Within HSE06 hybrid DFT, Sb on the N site (Sb$_\text{N}$) in 2H-AlN (charge +1, spin 1/2, about C3v symmetry, nucleus: Al with 4 N at 1.88 to 1.89 Å, 4.56 Å from the atom with the most spin, mean of 6 alike) is found to have an aluminum-27 nuclear quadrupole coupling eQV_zz/h of 0.93 MHz, an asymmetry of the EFG tensor of 0.74 and a N↑ − N↓ in the atom's Voronoi cell of 0.002 electrons.